Simulation summary

With HISS, we obtain for HfZr3CN3 (P4mm) a N(E) within ~0.4 eV of EF of 0.238 states/eV per atom.

Calculations on P substituting for Si (site 4 of 5) in Mo2Si5C7 (R3m) (20% P) with DFT-r2SCAN yield a N(E) within ~0.4 eV of EF of 0.268 states/eV per atom.

Calculations on iridium incorporated on the cobalt sublattice (next to 5 Si and 3 V) in rhombohedral VCo2Si3 (R3m) (1 in 8) with AM05 yield a N(E) within ~0.4 eV of EF of 0.527 states/eV per atom.

Calculations on arsenic incorporated on the selenium sublattice in trigonal Zr3Se2Te4 (P-3m1) (1 in 8) with HSE06+D3(BJ) yield a substitutional energy of 1.74 eV.

With DFT (LDA), we obtain for trigonal PtAu2 (P-3m1) a N(E) within ~0.2 eV of EF of 0.424 states/eV per atom and a mean Fermi velocity ⟨vF⟩ of 8.048 10⁵ m/s.

With DFT-PBEsol, we obtain for hafnium incorporated on the titanium sublattice in cubic TiRhCu4 (F-43m) (1 in 4) a N(E) within ~0.4 eV of EF of 0.627 states/eV per atom.

With MACE-MPA-0 (machine-learned potential), we obtain for rhombohedral WRuNiSi3 (R3m) a lowest zone-centre optic mode frequency (negative when imaginary) of 74.33 cm⁻¹.

Calculations on the (010) surface plane of orthorhombic Y2IrSi (Amm2) (4.1 Å film) with HSE12 yield a calculated electronic band gap of 0.00 eV.